Simulation summary

At the harmonic transition-state theory on rev-vdW-DF2 level, the H-transfer step from adsorbed SiH(CH3)2 to the Mo(110) surface, SiH(CH3)2* → Si(CH3)2* + H* (remark: this method missed its lab check on barriers) shows a log10 of the forward rate constant in s⁻¹ (200 °C) of 12.5, a log10 of the forward rate constant in s⁻¹ (300 °C) of 12.7, a log10 of the forward rate constant in s⁻¹ (400 °C) of 12.9 and a log10 of the backward rate constant in s⁻¹ (300 °C, per site at unit coverages) of 10.9.